First-principles data

The (11-20) face of VCo2NiSi5 (P3m1, #156) (slab thickness = 7.5 Å) was studied in r2SCAN+rVV10, where its vacuum work function equals 4.86 eV.